orthorhombic N3Cl (#36), under 1 GPa pressure | rev-vdW-DF2 | electron effective mass m* 1.39 m0
rhombohedral TiSn2Te6 (#148) | r2SCAN+rVV10 (remark: doubtful: it includes the strain energy of another functional's geometry) | formation energy per atom -0.34 eV atom⁻¹